Compound; Case; Theory; Remark; Result
amorphous SiO2 surface at a coverage of 4.1 OH per nm²; "surface O atom (bonded to H and Si, and to Al of the adsorbate; donating an H bond to O; 0.1 Å below the adsorbate-free surface's top heavy atom) beside intact adsorbed AlHMe2, surface coverage 0.69 nm⁻²"; r2SCAN+rVV10; "one small patch, and a learned potential made the glass; the surface is metastable, as it has a lower form; at best metastable, as a reacted form is lower"; "O-H bond distance 1.01 Å; O-Si bond distance 1.64 Å; bond length between surface O and adsorbate Al 1.97 Å; d(H···O) of the donated H-bond 1.52 Å"
amorphous Al2O3 with 7.2 OH per nm²; "surface O atom (bonded to H and 2 Al; donating an H bond to O; 2.5 Å below the adsorbate-free surface's top heavy atom) beside intact adsorbed TiI4, coverage 0.90 per nm²"; r2SCAN+rVV10; "one small patch, and a learned potential made the glass; the surface is metastable, as it has a lower form; partly dissociated, with a bond stretched by over 18%; a bond of the surface opens"; "O-H bond distance 1.01 Å; min. O-Al bond distance 1.78 Å; maximum bond distance r_max(O–Al) 1.79 Å; d(H···O) of the donated H-bond 1.65 Å"